| formula | space group | method | spin Hall conductivity in r2SCAN [ħ/e S/cm] | spin Hall conductivity in r2SCAN with the spin along its own flow [ħ/e S/cm] |
|---|---|---|---|---|
| TaAs | I41md | r2SCAN, intrinsic part, bands filled at 300 K | -372 | 126 |